DFT results

r2SCAN predicts that a Zn atom (neighbours O at 1.95, 1.98, 1.98 and 1.98 Å; nearest metal Zn at 2.96 Å; 3.92 Å from the defect) at an O vacancy (charge +1; the missing O was bonded to 2 Ga and 1 Zn; nearest metals Ga at 1.7 Å, Ga at 1.8 Å, Zn at 2.1 Å, Zn at 3.1 Å and Ga at 3.3 Å) in amorphous gallium zinc oxide with an atomic Ga:Zn ratio of 2:1 (remark: a learned potential made the glass; this form is never the stable one in HSE06) has a local s spin magnetization inside the PAW sphere of 0.005 electrons, a spin-up minus spin-down p occupancy of the atom's PAW sphere of 0.004 electrons and an on-site d spin population (PAW sphere) of 0.002 electrons.

HSE06 predicts that the point defect Au_Al in ordered AlSb0.125As0.875 (F-43m) (ordered alloy, 16e site, first shell of 3 As and 1 Sb atoms, mean neighbour distance 2.49 Å) (remark: a charge may not be stable) has a lowest stable charge state of -2 e.

transition-state theory on ωB97M-V//r²SCAN+rVV10 predicts that the reaction O-H* + AlCl3 → O-AlCl2* + HCl (first ligand exchange) on monoclinic HfO2(001) with a bridging hydroxyl coverage of 7.6 OH/nm² (1.06 nm² simulation cell) (remark: r2SCAN+rVV10 missed its lab check on barriers) has a log k (base 10, s⁻¹) referenced to the adsorbed state, T = 100 °C of -0.6, a log k (base 10, s⁻¹) referenced to the adsorbed state, T = 200 °C of 2.2, a log k (base 10, s⁻¹) referenced to the adsorbed state, T = 300 °C of 4.0 and a log k (base 10, s⁻¹) referenced to the adsorbed state, T = 400 °C of 5.3.

HSE06 ΔSCF on r²SCAN+rVV10 geometries gives a C atom (bonded to H and 2 N; C-N 1.33 to 1.34 Å) of intact adsorbed 1,2,4-triazole on hydroxylated anatase TiO2(001), with 4.7 terminal OH per nm² (coverage 0.78 per nm²) (remark: not checked against measurements; the real surface's full reconstruction is left out) a core-level C 1s binding-energy shift (relative to C bonded to H and 2 N in gaseous triazole, 1.32 and 1.36 Å from its heavy neighbours) of -0.13 eV.

LAK on r²SCAN geometries predicts that an O atom (bonded to 2 In and 2 Ga at 1.87 to 2.36 Å) in amorphous indium gallium oxide with an atomic In:Ga ratio of 1:2 (melt-quench model no. 6, without defects) (remark: such values missed their lab check; a learned potential made the glass) has a nuclear quadrupole coupling constant C_Q of ¹⁷O of -2.51 MHz.

r²SCAN + T-matrix and Boltzmann transport gives the point defect C_i in zincite (ZnO) (q = +1, S = 1/2, no electron-phonon scattering, defect density 1e20 cm⁻³, orientational average) (remark: this method missed its lab check on dopants that give free carriers; the defect's scattering is probably a little low; leaves out scattering by the defect's spin or reorientation; rough, as an atom is too loosely held to be harmonic) a lattice thermal conductivity at 300 K with a boundary scattering length of 20 nm of 8.76 W/m-K, a lattice thermal conductivity at 300 K with a boundary scattering length of 100 nm of 15.0 W/m-K and a lattice thermal conductivity at 300 K with a boundary scattering length of 1000 nm of 22.6 W/m-K.

rev-vdW-DF2 predicts that an ordered monolayer of the phosphonic acid C6H7O3P (R-PO(OH)2 → RPO3H* + H*, R = phenyl, H* on a surface anion) on bare monoclinic ZrO2(001) (3.73 molecules per nm², 1 per cell) (remark: not checked against measurements; the surface may rebuild to a lower form; includes a rearrangement of the surface) has a grafting energy per molecule from the vapour onto the ungrafted surface (favourable when negative) of -3.48 eV and a ΔE_rxn per unit area (vs uncoated surface + gas, negative if exothermic) of -13.0 eV/nm².

r²SCAN+rVV10 gives the etch step (*N)SiF3 + COF2(g) → *N(COF) + SiF4(g) (COF2 breaking the last Si-N back bond; once the site has reacted with 2 HF) on (0001) surface of β-Si3N4 terminated by F (6.0 nm⁻²) and NH (6.0 nm⁻²) (lateral cell size: 1.50 nm²) (remark: not checked against measurements) an energy of adsorption before reaction (negative = favourable) of -0.42 eV, a reaction energy from separated reactants to separated products of -0.87 eV, a net energy change from separated reactants to separated products at the best site located of -1.07 eV and a reaction energy ΔEr (free reactants to adsorbed products, desorption excluded) of -1.24 eV.